Calculated properties

Compound  Case  Functional  Remark  Result
gaseous [LiH]2  name: lithium hydride dimer  ωB97X-D3(BJ)  -  Li-Li distance 2.265 Å; shortest Li-H distance 1.741 Å
hydroxylated monoclinic ZrO2(-111), with 4.5 bridging OH per nm²  reaction Ru(tmm)(CO)3 → Ru(tmm)(CO)2* + CO (Ru(tmm)(CO)3 = tricarbonyl(trimethylenemethane)ruthenium), 1.33 nm² cell  optB88-vdW//r²SCAN+rVV10  not checked against measurements  reaction energy (from the separated reactants to the adsorbed products) 0.32 eV; reaction energy (from the separated reactants to the separated products) 0.43 eV; desorption energy of the gaseous product 0.11 eV
gas-phase reaction Cu(dmap)2 → Cu(CH3N(CH2)CH2CH(CH3)O) + Hdmap  Hdmap: 1-dimethylamino-2-propanol, dmap: 1-dimethylamino-2-propoxide  transition-state theory on PBE0-D3(BJ) with Lindemann falloff  the same calculation in ωB97M-V missed its lab check on main-group rates; the saddle lies below the separated products  log10 of the rate constant in s⁻¹ (300 °C, in 100 Pa of N2) -4.1
substitutional Ru on the W site in amorphous Ru46W28N26  averaged over sites  PBEsol on r²SCAN geometries  not checked against measurements; a learned potential made the glass; only 2 sites gave a value  substitution energy (against bulk Ru and bulk W) 0.99 eV
gas-phase reaction GaEt3(NH3) → GaEt3 + NH3  -  PBE0-D3(BJ)  -  Ga-N distance to the leaving ligand in the reactant 2.194 Å; total Wiberg-Mayer bond order to the leaving ligand 0.39; relaxed force constant of the bond that breaks 63 N/m; Bader charge on the leaving ligand in the reactant 0.10 e; electronic dissociation energy to unrelaxed fragments 90 kJ/mol
clean C54 TiSi2(001) surface  O atom (bonded to Si and Ti of the surface) of adsorbed atomic O, at a coverage of 0.64/nm²  r²SCAN on r²SCAN+rVV10 geometries  the thin slab distorts; the surface is metastable, as it has a lower form  Bader charge of O (ground state) -1.43 e; Bader charge of O (with the core hole, counting its charge) -0.91 e; adsorbate's gain of Bader electrons with the core hole (which overstates the charge transfer) 0.48
chlorinated m-HfO2(-111) with 9.2 Cl/nm²  reaction Hf* + 4 Cl* + N2H4(g) → Hf vacancy + HfCl4(N2H4)(g) at a top Hf atom (originally bonded to 4 O and 3 Cl), simulation cell with a 1.31 nm² cross-section parallel to the surface  ωB97M-V//r²SCAN+rVV10  not checked against measurements; includes the strain of a crowded layer; may include a rearrangement of the surface  overall reaction energy per atom removed 0.65 eV
amorphous Si3N4 surface with 4.3 NH2 nm⁻² and 4.3 NH nm⁻²  bis(ethylcyclopentadienyl)ruthenium adsorbed on a full inhibitor layer of dichlorodimethylsilane (bound by SiMe2Cl2 + H* → SiC2H6Cl* + HCl; 2.6 per nm²), cell footprint 1.16 nm²  ωB97M-V//r²SCAN+rVV10  not checked against measurements; one patch of a glass that a learned potential made; the slab has a lower form  molecular adsorption energy (negative if bound) -0.95 eV
AlCl3 adsorbed on TiN(111) with a full monolayer of NH at the next N lattice sites  molecular adsorption, coverage 1.08 nm⁻²  vdW-DF2  an idealized termination; a bond of the surface opens  shortest bond from adsorbate Al to surface N 1.90 Å
Mo adatom on freestanding pristine h-BN monolayer, biaxially stretched by 4%  -  rev-vdW-DF2 on r²SCAN+rVV10 geometries  the same calculation in r2SCAN+rVV10 missed its lab check  binding energy (at its deepest site, against the free atom, positive if bound) 0.28 eV; energy relative to the free atom (at the transition state for passing through) 3.47 eV
reaction [Cu(H2O)6]²⁺ + C3H6NO2⁻ ⇌ [Cu(C3H6NO2)(H2O)4]⁺ + 2 H2O in aqueous solution  ligand, in any protonation state: β-alaninate  r²SCAN-D4/SMD//B3LYP-D4 with 12 explicit outer waters  the same calculation in ωB97M-V/SMD missed its lab check; the method's mean absolute error on like measurements is 1.9 log units  log10 of the binding constant at 25 °C 11.5
amorphous oxide of In and Ga in the atomic ratio 2:1  In atom (neighbours O at 2.07, 2.14, 2.15 and 2.22 Å; nearest metal Ga at 3.05 Å; 2.13 Å from the defect) with the most spin in its sphere at an O vacancy (charge +1; the missing O was bonded to 4 In; nearest metals In at 2.1 Å, In at 2.2 Å, In at 2.4 Å, In at 2.5 Å and Ga at 3.4 Å)  LAK on r²SCAN geometries  a learned potential made the glass; it may ionize in a larger cell; this form is never the stable one in HSE06  net s spin on the atom (in its PAW sphere) 0.052 electrons; net p spin on the atom (in its PAW sphere) 0.036 electrons; net d spin on the atom (in its PAW sphere) 0.006 electrons
InGaZnO4 (amorphous, quench rate = 270 K/ps)  In atom (bonded to 5 O; 3.87 Å from the defect) at an O vacancy holding two H (charge 0; as two H on metals; the missing O was bonded to 2 In, 1 Ga and 1 Zn; nearest metals Ga at 1.8 Å, In at 2.2 Å, In at 2.3 Å, Zn at 2.3 Å and In at 3.6 Å)  r2SCAN  such values missed their lab check, which had only other elements; a learned potential made the glass  quadrupole coupling C_Q of ¹¹⁵In -242 MHz; field-gradient asymmetry η 0.66
La–Ge co-doped polar o-phase Hf0.5Zr0.5O2 (Pca2_1) with La on 6.25% and Ge on 3.12% of cation sites, compensated by vacancies on 1.56% of O sites  stress-free, Zr15Hf14La2GeO63 SQS supercell, one configuration  HSE06  not checked against measurements  mean optical permittivity 4.47
methylated a-SiO2 (SiOCH model) with 2.8 Si-CH3 and 1.4 OH per nm²  reaction O-H* + SiMe2(nOct)(NMe2) → O-SiMe2(nOct)* + HNMe2 (SiMe2(nOct)(NMe2) = (dimethylamino)dimethyl(octyl)silane), cell footprint 2.90 nm²  r²SCAN+rVV10  one patch of a glass that a learned potential made; the slab may have a lower form  length of the new Si-O bond in the product 1.66 Å
wurtzite Zn0.67Mg0.33O with Y on 8.33% of the cation sites and compensating vacancies on 4.17% of the cation sites  stress-free, one quasi-random Zn26Mg16Y4O48 cell, lowest unconstrained path found for polarization reversal in 48 formula units  LDA  not checked against measurements  switching barrier 41.9 meV per formula unit